{"formula": "GaBO₂S", "sg": "Ima2, #46", "case": "shear strain of +2.4% between the [010] and [001] directions", "xc": "DFT-PBE", "effective mass of electrons [m₀]": 0.36}
{"formula": "CaSO₄", "sg": "F4̄3m, #216", "case": "[111] axis strained uniaxially by +1%", "xc": "PBEsol+D3(BJ)", "effective mass of electrons [m₀]": 0.52}
{"formula": "W₄SeTe₇", "sg": "P3m1, #156", "case": "-3% strain along the [11̄00] axis, no transverse cell relaxation", "xc": "rev-vdW-DF2", "effective mass of electrons [m₀]": 0.43}
{"formula": "GeBi₂Te₄", "case": "freestanding sheet, +1% uniaxial strain along the shortest lattice vector", "xc": "GLLB-SC", "effective mass of electrons [m₀]": 0.13}
{"formula": "Sn₂GeSiO₈", "sg": "C2/m, #12", "xc": "vdW-DF-C09", "effective mass of electrons [m₀]": 0.20}
{"formula": "hexagonal BaTiO₃", "sg": "P6₃/mmc, #194", "xc": "DFT-PBE", "effective mass of electrons [m₀]": 0.70, "measured": "BaTiO3 (P4mm): electron mass = 6.5 m_e (n-type)"}
{"formula": "ScInAl₂N₄", "sg": "I4̄, #82", "xc": "DFT-PBE", "effective mass of electrons [m₀]": 0.30}
{"formula": "HgZn₃Te₄", "sg": "Cm, #8", "xc": "mBJ", "effective mass of electrons [m₀]": 0.16}
{"formula": "InAlN2", "sg": "P3m1", "case": "+1.5% uniaxial strain along [1-100]", "xc": "GLLB-SC", "effective mass of electrons [m₀]": 0.19}
{"formula": "HgGaAlO₄", "sg": "R3m, #160", "case": "shear strain of +3% between the [112̄0] and [0001] directions", "xc": "DFT-PBEsol", "remark": "doubtful: the cells may differ in a second way, such as a distortion that only some of them made, so their differences needn't come from the stated change", "effective mass of electrons [m₀]": 0.30}
{"formula": "Cd8SSeTe6", "sg": "Pmm2", "xc": "DFT-PBE", "effective mass of electrons [m₀]": 0.05}
{"formula": "MnSe2O6", "sg": "P21/c", "case": "+3% uniaxial strain along [001]", "xc": "DFT-r2SCAN", "remark": "doubtful", "effective mass of electrons [m₀]": 1.16}
{"formula": "CdZnW₂O₈", "sg": "P2, #3", "xc": "mBJ", "effective mass of electrons [m₀]": 2.89}
{"formula": "ScIn₂GaO₆", "sg": "R3, #146", "case": "-1% isotropic strain within the (0001) plane", "xc": "DFT-r2SCAN", "effective mass of electrons [m₀]": 0.29}
{"formula": "BeCd3S2Se2", "sg": "P3m1", "xc": "DFT-PBEsol", "effective mass of electrons [m₀]": 0.12}
{"formula": "Ca₆PAsCl₆", "sg": "P4/mmm, #123", "xc": "DFT-PBE", "effective mass of electrons [m₀]": 0.46}
{"formula": "Sn₃BrI₅", "sg": "P3m1, #156", "xc": "rVV10", "effective mass of electrons [m₀]": 0.39}
{"formula": "MgSnBr₆", "case": "freestanding sheet", "xc": "PBE+D3(BJ)", "remark": "doubtful", "effective mass of electrons [m₀]": 1.73}
{"formula": "ZrTe2O8", "sg": "P-3m1", "xc": "DFT-r2SCAN", "effective mass of electrons [m₀]": 0.60}
{"formula": "B₂NP", "sg": "Cm, #8", "case": "-0.75% isotropic strain within the (001) plane", "xc": "DFT-PBE", "effective mass of electrons [m₀]": 0.47}
{"formula": "HfZrO4", "sg": "Pmmn", "case": "+1.6% biaxial strain in the (001) plane, other dimensions held", "xc": "DFT-PBE", "effective mass of electrons [m₀]": 0.95}
{"formula": "SnO", "case": "sheet, +1% uniaxial strain in its plane, at right angles to a shortest lattice vector", "xc": "DFT-PBEsol", "effective mass of electrons [m₀]": 0.42}
{"formula": "Cd4TeS3", "sg": "P-43m", "case": "+0.8% uniaxial strain along [111]", "xc": "PBE+D3(BJ)", "effective mass of electrons [m₀]": 0.09}
{"formula": "CdZn₃O₄", "sg": "Amm2, #38", "xc": "DFT (LDA)", "remark": "doubtful: the gap is so narrow that the bands may be inverted", "effective mass of electrons [m₀]": 0.09}